Calculated properties

* NiSi (Pnma), Mn on Ni's site: RPBE (remark: not checked against measurements) ΔE_f relative to the most stable Mn site (Ni-rich limit set by E_f = 0 for a native defect) 0.46 eV, ΔE_f relative to the most stable Mn site (Si-rich limit set by E_f = 0 for a native defect) 0.00 eV, formation energy above that of the most favorable Mn site, for chemical potentials at the middle of their allowed range 0.00 eV
* CoSi (P2₁3, cubic), Mn-on-Co substitution (Mn_Co): GGA-PBEsol (remark: not checked against measurements; it's magnetic in only some functionals) ΔE_f relative to the most stable Mn site (Co-rich limit set by E_f = 0 for a native defect) 1.02 eV, ΔE_f relative to the most stable Mn site (Si-rich limit set by E_f = 0 for a native defect) 0.00 eV, formation energy above that of the most favorable Mn site, for chemical potentials at the middle of their allowed range 0.00 eV
* CoSi₂ (Fm3̄m, cubic), Mn-on-Si substitution (Mn_Si): GGA-PBEsol (remark: not checked against measurements; it's magnetic in only some functionals) ΔE_f relative to the most stable Mn site (Co-rich limit set by E_f = 0 for a native defect) 1.41 eV, ΔE_f relative to the most stable Mn site (Si-rich limit set by E_f = 0 for a native defect) 1.83 eV, formation energy above that of the most favorable Mn site, for chemical potentials at the middle of their allowed range 1.62 eV